Computed values

## MoSnS₃Te [P3m1, trigonal]
HSE06+D3(BJ) results
formation energy: -0.5 eV per atom

## GeF₃ [Fm3̄m, cubic]
HSE06 results
calculated band gap: 5.2 eV

## VZnO₃ [Cmcm, orthorhombic]
PBEsol results
shear modulus (Hill average): 27.93 GPa
Young's modulus (Hill average): 78.22 GPa
largest spin moment on one atom: 0.755 μB
Poisson's ratio (Hill average): 0.400
longitudinal speed of sound in a polycrystal: 6.516 km/s
transverse speed of sound in a polycrystal: 2.660 km/s

## Ni₂CuSi [P4/mmm, tetragonal]
PBEsol results
volume: 11 Å³ per atom

## Ba6MgZnS8 [R32]
HISS+SOC results
bulk modulus: 45 GPa

## lead(II) oxide (PbO) [P6₃/mmc, hexagonal]
r²SCAN results
lowest optical phonon at the zone centre (negative if imaginary): -162.8 cm⁻¹

## HgSb₂ [I4₁22, tetragonal]
TM results
calculated band gap: 0.0 eV

## Au₄BrCl₃ [Amm2, orthorhombic]
PBEsol results
remark: doubtful
lattice constant c: 10.28 Å

## GaZnCa [P6₃/mmc, hexagonal]
HSE06 results
elastic constant C33: 46.07 GPa
elastic constant C44: 35.36 GPa
Poisson's ratio (Hill average): 0.175
longitudinal speed of sound in a polycrystal: 4.636 km/s
transverse speed of sound in a polycrystal: 2.909 km/s
elastic Debye temperature: 341.5 K

## Ca₂NaSbO [P4/mmm, tetragonal]
PBEsol results
bulk modulus: 57 GPa

## MgScIrPt [F-43m]
PBEsol results
remark: doubtful
density of states within about 0.2 eV of the Fermi level: 0.327 states/eV per atom

## Co2Al2Si [P-3m1]
PBEsol results
lowest optical phonon at the zone centre (negative if imaginary): 229.0 cm⁻¹
resistivity from phonons at 300 K (in the basal plane): 9.761 μΩ cm
resistivity from phonons at 300 K (along c): 14.78 μΩ cm
electron-phonon coupling constant λ: 0.223
electrons' mean free path at 300 K: 9.956 nm